DFT results

With r2SCAN, we obtain for CoIn6 (P4/mmm) (-2% uniaxial deformation along [100]) an electronic DOS in a window of about ±0.2 eV centered on the Fermi energy of 0.637 states/eV per atom, an elastic strain energy of 2.232 meV atom⁻¹ and a σ (uniaxial, tension positive) of -1.161 GPa.
Calculations on B19 TiPt (Pmma) (under biaxial strain of +2% in the (100) plane, other dimensions fixed) with OFR2 yield an electronic DOS in a window of about ±0.2 eV centered on the Fermi energy of 1.007 states/eV per atom and an average band velocity magnitude at E_F of 3.073 10⁵ m/s.
With HISS+SOC, we obtain for TiNb5NiPt (Pmm2) ((100) biaxial strain, ε = +1.5%) an electronic DOS in a window of about ±0.2 eV centered on the Fermi energy of 0.537 states/eV per atom.
With PBEsol, we obtain for L11 PtCu (R-3m) (under biaxial strain of +1.6% in the (10-10) plane, other dimensions fixed) an electronic DOS in a window of about ±0.2 eV centered on the Fermi energy of 0.434 states/eV per atom, an average band velocity magnitude at E_F of 7.300 10⁵ m/s, an elastic strain energy of 10.13 meV atom⁻¹ and an average in-plane stress (tensile positive) of 7.541 GPa.